Simulation summary

compound, space group, system, functional, remark, result
(10-11) Ce1 Li2 N2 surface, "P-3m1, trigonal", 10.7 Å thick, DFT (PBEsol), -, electron affinity 1.96 eV
Ga1 Ge1 Sn1 Y2, "P2_1/m, monoclinic", "cadmium-on-gallium substitution, site fraction 1/6", r2SCAN+SOC, doubtful: it includes the strain energy of another functional's geometry, substitution energy 1.06 eV
Ba3Ti2O6, I4/mmm, -, DFT (PBEsol), -, density of states within about 0.4 eV of the Fermi level 0.424 states/eV per atom
Rh2Zn4GeSi, P-6m2, "Au substituting for Rh (next to 3 Ge and 8 Zn), 1 in 8", TM, doubtful: it includes the strain energy of another functional's geometry, substitution energy 1.52 eV
Ba2 Ir3 O9, "I23, cubic", "nitrogen-on-oxygen substitution (site 1 of 2), site fraction 1/18", SevenNet-0 (machine-learned potential), -, substitution energy 3.10 eV
B19 TiAu, Pmma, "(100) surface, 18.4 Å film", DFT (PBEsol), -, density of states within about 0.2 eV of the Fermi level 1.140 states/eV per atom; spin polarisation near the Fermi level 2.34 %; largest spin moment on one atom 0.736 μB
(100) Al1 Ga1 Sb2 surface, "Pca2_1, orthorhombic", 15.0 Å thick, DFT (PBEsol), -, electron affinity 4.29 eV
Ba2CoN2, -, "(001) film, about 13 Å thick (on the ordered crystal's own axes), with P for the outermost N", r2SCAN meta-GGA, -, magnetic moment 0.58 μB/atom
N4 O1 S1 Ti4, "Cm, monoclinic", -, LMBJ, doubtful, hole mass (harmonic mean over directions) 3.753 m_e
K9Ba9Sb8Te, R3m, far pair, r2SCAN meta-GGA, -, lattice constant a 15.66 Å; lattice constant c 31.30 Å; shortest distance between the two Te atoms 9.039 Å
Pb7 Pt3, "Im-3m, cubic", -, r2SCAN meta-GGA, -, calculated band gap 0.00 eV
C3 O2 Zr6, "C2/m, monoclinic", -, DFT-LDA, -, density of states within about 0.4 eV of the Fermi level 0.306 states/eV per atom
In3 Pd7, "C2/m, monoclinic", "neutral vacant palladium site (site 2 of 4), supercell size: 30 atoms", DFT (PBEsol), doubtful: it relaxed to a cell whose proportions differ from the given one's by over 8%, density of states within about 0.4 eV of the Fermi level 0.361 states/eV per atom
Au1 Rh3 Y2, "R-3m, rhombohedral", "nickel-on-gold substitution, site fraction 1/4", HSE06 hybrid DFT, -, density of states within about 0.4 eV of the Fermi level 0.603 states/eV per atom
Ga5Al3Se4S4, P3m1, "Te substituting for S (site 1 of 4), 1 in 12", rVV10, -, substitution energy 1.34 eV
Ta3AlC2 MAX phase, -, "mercury-on-aluminum substitution, doped with 25% mercury", vdW-DF2, -, density of states within about 0.4 eV of the Fermi level 0.332 states/eV per atom